Simulation summary

crystal	functional	remark	thermochemical onset at 0 K [eV]
gas-phase ion-pair formation e⁻ + MoCp(CO)3 → Mo(CO)3⁺ + Cp⁻ + e⁻	ωB97M-V//ωB97X-D3(BJ)	not checked against measurements	9.98
gas-phase EI fragmentation pathway TiH₂Cl₂ + e⁻ → TiHCl₂ + H⁺ + 2e⁻	B2GP-PLYP-D3(BJ)//ωB97X-D3(BJ)	not checked against measurements	15.78
dissociative attachment process e + SiF₃(OCH₂CF₃) → F + SiF₂(OCH₂CF₃)⁻ in the gas phase	ωB97M-V//ωB97X-D3(BJ)	not checked against measurements	4.34
gas-phase EI fragmentation WCl₅(OH₂) + e⁻ → [WCl₄(OH₂)]⁺ + Cl + 2e⁻	B2GP-PLYP-D3(BJ)//ωB97X-D3(BJ)	not checked against measurements	10.35
gas-phase dissociative ionization e⁻ + Si(O)HMe → SiHMe + O⁺ + 2 e⁻	ωB97M-V//ωB97X-D3(BJ)	not checked against measurements	20.19
the gas-phase dissociative ionization e⁻ + HfMe(NMe2) → Hf(NMe2) + CH3⁺ + 2 e⁻	CCSD(T)//ωB97X-D3(BJ)	not checked against measurements; the spin-orbit correction may lower a closed shell slightly too much	12.86
the gas-phase ion-pair formation e⁻ + Hf(GeH3)Cl3 → Hf(GeH3)Cl2⁺ + Cl⁻ + e⁻	ωB97M-V//ωB97X-D3(BJ)	not checked against measurements	9.21
the gas-phase dissociative electron attachment e⁻ + SiPhF2 → SiF2⁻ + Ph	PBE0-D3(BJ)//ωB97X-D3(BJ)	not checked against measurements	1.86
gas-phase dissociative electron attachment e⁻ + Al(iBu)Cl2 → Al(iBu)Cl + Cl⁻	PBE0-D3(BJ)//ωB97X-D3(BJ)	not checked against measurements	1.43
gas-phase dissociative ionization e⁻ + IrMeCl → IrMe⁺ + Cl + 2 e⁻	B2GP-PLYP-D3(BJ)//ωB97X-D3(BJ)	not checked against measurements; a ground state's spin is unsure	11.63
gas-phase dipolar dissociation e⁻ + LaF → La⁺ + F⁻ + e⁻	B2GP-PLYP-D3(BJ)//ωB97X-D3(BJ)	not checked against measurements; an atom's spin-orbit lowering may be too small	8.85
the gas-phase dissociative electron attachment e⁻ + MoO2Cl(OH) → MoO2Cl + OH⁻	B2GP-PLYP-D3(BJ)//ωB97X-D3(BJ)	not checked against measurements	2.95
the gas-phase ion-pair formation e⁻ + FeH(CO)3 → FeH(CO)2⁻ + CO⁺ + e⁻	ωB97M-V//ωB97X-D3(BJ)	not checked against measurements; the double hybrid and the other functionals disagree; spin-contaminated	14.04
gas-phase dissociative ionization e⁻ + Ge(OMe)2 → Ge(OMe) + OCH3⁺ (rearranged) + 2 e⁻	PBE0-D3(BJ)//ωB97X-D3(BJ)	not checked against measurements	11.13
the gas-phase ion-pair formation e⁻ + Ti(SiH3)Cl3 → Ti(SiH3)Cl2⁺ (rearranged) + Cl⁻ + e⁻	B2GP-PLYP-D3(BJ)//ωB97X-D3(BJ)	not checked against measurements	8.67
gas-phase EI fragmentation MoO₂Cl + e⁻ → [MoOCl]⁺ + O + 2e⁻	r2SCAN-D4//ωB97X-D3(BJ)	not checked against measurements	14.83